DFT results

monoclinic FePt<sub>3</sub>Co<sub>8</sub> in P2/m, #10; PBEsol+DMFT; calculated energy band gap: 0.00 eV